DFT results

At the r2SCAN meta-GGA level, orthorhombic Fe2Pd5Pt in Pbam, orthorhombic shows a N(EF) with SOC of 0.53 per eV per atom.

According to r2SCAN+rVV10, Cs4La3PuTe8 in R-3m has an average QTAIM atomic volume of Cs of 41.1 Å³, an average QTAIM atomic volume of La of 24.0 Å³, an average QTAIM atomic volume of Pu of 24.1 Å³ and an average QTAIM atomic volume of Te of 52.0 Å³.

At the r2SCAN meta-GGA level, hexagonal Ti4GaAlO2 in P-6m2, hexagonal shows an ε2^inter(3 eV) of 11 and an ε2^inter(5 eV) of 11.

At the r2SCAN meta-GGA level, orthorhombic Sc3AlC3 in Pnma, orthorhombic shows an electron effective mass me* along the b direction of 0.13 mₑ, an electron effective mass along c of 0.80 mₑ and an electron effective mass along the a axis of 1.3 mₑ.

According to r2SCAN meta-GGA, tetragonal Y3PN5 in I4/mcm, tetragonal has a reflectance trough wavelength of 710 nm and a reflectivity at the dip wavelength of 8 %.

At the r2SCAN meta-GGA level, tetragonal IrPdAl2 in P4/mmm, tetragonal shows a 450 nm reflectance of 36 %, a 550 nm reflectance of 51 %, a 633 nm reflectance of 52 % and a 650 nm reflectance of 50 %.

According to r2SCAN+rVV10, triclinic C7H12N6 in P-1, triclinic has an elastic stiffness constant C11 of 46.1 GPa, an elastic stiffness constant C12 of 14.6 GPa, an elastic stiffness constant C13 of 17.9 GPa, an elastic stiffness constant C22 of 21.9 GPa, an elastic stiffness constant C23 of 15.4 GPa and an elastic stiffness constant C33 of 51.6 GPa.

At the r2SCAN+rVV10 level, orthorhombic SrLaCuTe2S in Cmcm, orthorhombic shows a m*_DOS (electrons) of 0.60 mₑ, a conduction-band effective DOS at room temperature of 1.2e+19 cm⁻³, a splitting between the lowest and second-lowest conduction bands of 0.45 eV, a hole effective mass mp* of 0.87 mₑ, a valence band DOS mass of 1.5 mₑ and an effective density of states in the valence band at room temperature of 4.4e+19 cm⁻³.